K2Cu2NiF6 (C2/m) | HSE06 | theoretical band gap: 3.2 eV
PdTiS₂ (palladium titanium sulfide) (#166) | r2SCAN | theoretical band gap: 0.0 eV